{"formula": "amorphous InGaZnO4", "case": "O atom (bonded to 1 In and 2 Ga; 3.05 Å from the defect) at an O vacancy holding two H (charge 0; as two H on metals; the missing O was bonded to 2 In and 1 Zn; nearest metals In at 2.0 Å, In at 2.4 Å, Zn at 3.2 Å, Ga at 3.3 Å and Ga at 3.6 Å)", "xc": "HSE06 on r2SCAN geometries", "remark": "such values missed their lab check; a learned potential made the glass", "¹⁷O QCC (C_Q) [MHz]": 6.10}